Simulation summary

bare In0.5Ga0.5As(110), etch step HBr(g) → Br (on 1 Ga) + H (on 1 As) (HBr splitting its H-Br bond, starting over Ga and As), 1.46 nm² cell / HSE06-D3(BJ)//r²SCAN+rVV10 (remark: not checked against measurements; the alloy is an ordered stand-in) / ΔE_ads before reaction (negative if bound) -0.47 eV / reaction energy from the separated reactants to the product -1.36 eV / energy of reaction ΔE_r for the same dissociation to the most energetically favorable product found (referenced to separated reactants, bonding not necessarily as written) -1.57 eV
Al-doped polar orthorhombic HfO2 (Pca2₁) with Al on 6.25% of cation sites and charge-compensating vacancies on 1.56% of O sites, (111) film, -1% biaxial strain, Hf30Al2O63 SQS cell, homogeneous polarization switching with polar and spacer layers interchanged / PBEsol (remark: not checked against measurements; another path to the same state is lower) / energy barrier for polarization reversal 51.4 meV per formula unit
alpha-aluminum(III) oxide (space group R-3c), N interstitial defect (N(i)), charge -1, C1 symmetry, local vibrational mode: the 2nd highest of 2 / RPBE at r²SCAN's lattice (remark: its lab check passed, but had no case like this; may lie within the host's longitudinal optical band) / harmonic frequency 895 cm-1
elemental silicon, Au at a substitutional site neighboring a lattice vacancy (Au(Si)–v(Si)), charge -1, atom: Au with 6 Si at 2.65 to 2.66 Å, part of the defect / r²SCAN ΔSCF (remark: such values missed their lab check, which had only other elements; the reference defect: the ground state's spin is unsure; one k-point can split like atoms by about 0.3 eV; the frozen core may make Au's shifts too large; less sure, as charge may have moved towards the hole) / Au 4f core-level binding energy shift relative to substitutional Au on the Si site in charge state -1 0.53 eV / core-hole screening contribution to the Au 4f binding-energy shift with respect to substitutional Au_Si with charge -1 -0.10 eV